DFT results

LiMnNaTe2 in P3m1 / r²SCAN+rVV10 / mean Bader basin volume V_Bader of Na 10.2 Å^3 / mean Bader basin volume V_Bader of Li 3.8 Å^3 / mean Bader basin volume V_Bader of Mn 17.2 Å^3 / mean Bader basin volume V_Bader of Te 50.9 Å^3
AgLa2N in Cmcm / r²SCAN / cell volume per atom 23 Å³/atom
As2KPZn4 in P4/mmm / r²SCAN / mean Bader basin volume V_Bader of K 22.4 Å^3 / mean Bader basin volume V_Bader of Zn 14.3 Å^3 / mean Bader basin volume V_Bader of As 32.8 Å^3 / mean Bader basin volume V_Bader of P 22.9 Å^3
InMg2SrZn in I4mm / r²SCAN / Re(ε) at 633 nm -12 / imaginary relative permittivity (2nk) at 633 nm 15